DFT results

CH<sub>3</sub>CH<sub>2</sub>OH* dissociation to CH<sub>3</sub>CHOH* and H* on the Ir(111) surface with 1.9 preadsorbed EtCp ligands per nm², cell cross-section 1.61 nm^2 by harmonic transition-state theory on RPBE//rev-vdW-DF2 → log10 of the forward rate constant in s⁻¹ at 200 °C 4.8, log10 of the forward rate constant in s⁻¹ at 300 °C 6.1, log10 of the forward rate constant in s⁻¹ at 400 °C 7.0, log10 of the backward rate constant in site⁻¹ s⁻¹ at 300 °C and unit coverages 6.0